Zr₂VFe₃ (R3̄m), parallel spins
functional: WC
magnetic moment: 0.34 μB/atom

Sc₃GaSb₄Se₄Te₈ (Pm)
functional: rev-vdW-DF2
formation energy: -0.60 eV/atom

Co₅Ni₄ (I4/mmm), [001], [110] shear strain component = +0.75%
functional: PET-OMat-S (machine-learned potential)
energy relative to the unstrained cell: 0.258 meV/atom
shear stress: 1.025 GPa

NiSeO3 (Pnma)
functional: HSE06
remark: not the ground state
longest distance from O to its first shell of neighbours: 1.718 Å

NiSb4Te7 (P-3m1)
functional: r2SCAN+rVV10
formation energy: -0.08 eV/atom

Pb₂Zn₃S₅ (R3m), under 4.5 GPa pressure
functional: HSE06
change in volume: -7.698 %

C₂H₆N₁₀S₂ (P1̄)
functional: DD-PBE0
calculated smallest direct gap: 4.404 eV

W2O5 (C2/c), -3% biaxial strain in the (001) plane
functional: r2SCAN
lattice constant a: 12.35 Å
lattice constant b: 4.696 Å
lattice constant c: 5.611 Å
density: 9.336 g/cm³
mean distance to the nearest neighbour: 1.891 Å
shortest distance from W to its first shell of neighbours: 1.868 Å